Simulation summary

LiTaF6 (R-3), (01-12) surface, F-terminated, with 2 F beneath
functional: r2SCAN meta-GGA
occupied surface-state energy referenced to the valence band top: 0.18 eV
isotropic surface stress f (tensile positive): 0.1 N/m

wurtzite BeO (P63mc), vacancy of Be next to a vacancy of Be
functional: HSE06 hybrid DFT
remark: v_Be–v_Be(+2) can rearrange into a lower defect; v_Be–v_Be(+1) can rearrange into a lower defect; the host may rearrange around v_Be–v_Be(+1); v_Be–v_Be can rearrange into a lower defect
(+1/+2) thermodynamic transition level above the valence band edge: 0.17 eV
(+1/+2) thermodynamic transition level below the conduction band edge: 9.40 eV

Be5Te3Se2 (I-4m2), V_{Se} defect
functional: r²SCAN with HSE06 band edges
(+1/+2) thermodynamic transition level above the valence band edge: 1.28 eV
(+1/+2) thermodynamic transition level below the conduction band edge: 1.37 eV
(0/+1) thermodynamic transition level above the valence band edge: 1.46 eV
(0/+1) thermodynamic transition level below the conduction band edge: 1.20 eV

La3Mo4O16F (P-1), Nb_{Mo} defect, site multiplicity 2, Wyckoff letter i, coordinates 0.31, 0.09, 0.01
functional: r²SCAN with HSE06 band edges
remark: further charges may be stable
(-1/0) thermodynamic transition level above the valence band edge: 1.27 eV
(-1/0) thermodynamic transition level below the conduction band edge: 3.82 eV